## W2Ru5SiB2 in No. 127
r²SCAN results
unscreened intraband plasma energy: 3.56 eV
smallest eigenvalue of the unscreened plasma frequency tensor: 2.22 eV
solar absorptance αs (opaque): 45 %
fraction of daylight transmitted by a 10-nm-thick film: 16 %
width of the hyperbolic frequency range: 0.18 eV
mean imaginary part of the interband dielectric function from 800 to 2500 nm: 20

## CsAtCl2 in R-3m
r2SCAN+rVV10 results
me* (∥ ab): 2.6 m0
electron effective mass along c: 0.50 m0

## Ca6Pd2Sn in No. 71
r²SCAN results
heat of formation: -0.6 eV/atom

## LiPbUCl6 in P-31c
r2SCAN+U shifted to the HSE06 gap results
long-wavelength refractive index: 1.89
electronic part of the relative permittivity (εel): 3.58
index of refraction at 589 nm: 1.98
birefringence in the long-wavelength limit: 0.013
double refraction for 589 nm light: 0.010
threshold energy for direct absorption of 1 per micrometer: 2.64 eV